Computed values

| Compound | Symmetry | Case | Functional | Remark | Result |
|---|---|---|---|---|---|
| ordered ZrGe0.5Si0.5O4 | I-4, #82 | Zr-site Ta (site 2 of 2), site fraction 1/4 | hybrid DFT (HSE06) | - | calculated widest gap near the Fermi level 3.443 eV; calculated gap between filled and empty levels 1.924 eV; net spin moment of the cell 1 μB; largest spin moment on one atom 0.773 μB |
| In2AlP3 | P3m1 | neutral P vacancy (next to 3 Al and 1 In), 24-atom cell | hybrid DFT (HSE06) | - | calculated widest gap near the Fermi level 0.508 eV; calculated gap between filled and empty levels 0.000 eV |
| zincblende tin carbide | - | C-site B, doped with 6.25% boron | DFT-PBEsol | doubtful | calculated widest gap near the Fermi level 0.721 eV |
| ordered PbZr0.5Ti0.5O3 | Pm, #6 | neutral O vacancy (next to 2 Zr), 30-atom host supercell | B3LYP | doubtful | calculated widest gap near the Fermi level 1.859 eV |